Simulation summary

compound	theory	γ_int [J m-2]
Y3Si5 on Si(110), with segregated Zn	DFT-r2SCAN	0.88
Rh3Te2 on a Si (001) substrate	DFT-r2SCAN	-0.99
Ru2B3 on a Si (111) substrate	DFT-r2SCAN	0.89
IrSi on a Si (001) substrate, with Te segregated at the interface	DFT-r2SCAN	1.28
Pt2Ge on Si(111)	DFT-r2SCAN	-1.56
MoRh3 on a GaAs (001) substrate	DFT-r2SCAN	0.63
YPt2 on a c-BN (001) substrate	DFT-r2SCAN	3.17
InBi on a c-BN (001) substrate	DFT-r2SCAN	4.71